Computed values

Compound & Method & Remark & Result \\
\hline
Bi3Zr on amorphous Al2O3 & r2SCAN with HSE06 band edges & a learned potential made the glass; doubtful & p-type SBH 4.20 eV \\
Tl3Zr deposited on a-Al2O3 & r2SCAN with HSE06 band edges & a learned potential made the glass; doubtful & p-type SBH 4.62 eV \\
TaZn deposited on a-Al2O3 & r2SCAN with HSE06 band edges & a learned potential made the glass; doubtful & p-type SBH 4.41 eV \\
MoNb deposited on a-HfSiO4 & r2SCAN with HSE06 band edges & a learned potential made the glass; doubtful & p-type SBH 4.76 eV \\
Os3Ga deposited on a-HfSiO4 & r2SCAN with HSE06 band edges & a learned potential made the glass; doubtful & p-type SBH 4.60 eV \\
NiSi3 on amorphous Al2O3 & r2SCAN with HSE06 band edges & a learned potential made the glass; doubtful & p-type SBH 4.34 eV \\
Nb3Pt deposited on a-HfO2 & r2SCAN with HSE06 band edges & a learned potential made the glass; doubtful & p-type SBH 4.06 eV \\
Sb3Hf deposited on a-ZrO2 & r2SCAN with HSE06 band edges & a learned potential made the glass; doubtful & p-type SBH 3.75 eV \\
Pt3Rh deposited on a-ZrO2 & r2SCAN with HSE06 band edges & a learned potential made the glass; doubtful & p-type SBH 2.80 eV \\
4H-SiC/a-Hf0.9Mg0.1O1.16N0.5 interface & r2SCAN with hybrid band edges & a learned potential made the glass & hole tunneling barrier 1.18 eV \\
La3Ti deposited on a-Al2O3 & r2SCAN with HSE06 band edges & a learned potential made the glass; doubtful & p-type SBH 4.95 eV \\
Mg3Nb deposited on a-HfO2 & r2SCAN with HSE06 band edges & a learned potential made the glass; doubtful & p-type SBH 4.58 eV \\
P63/mmc PtSb(10-11) on Fm-3m PbSe(100) & r2SCAN+rVV10 with HSE06 band edges & this method failed a lab check: a barrier's change between two metals on one substrate & p-type SBH 0.217 eV \\
Pd3Be deposited on a-SiO2 & r2SCAN with HSE06 band edges & a learned potential made the glass; doubtful & p-type SBH 4.64 eV \\
4H-SiC/a-Sr0.6P0.4O1.6 interface & r2SCAN with hybrid band edges & a learned potential made the glass & hole tunneling barrier 1.75 eV \\
BeY deposited on a-Al2O3 & r2SCAN with HSE06 band edges & a learned potential made the glass; doubtful & p-type SBH 4.94 eV \\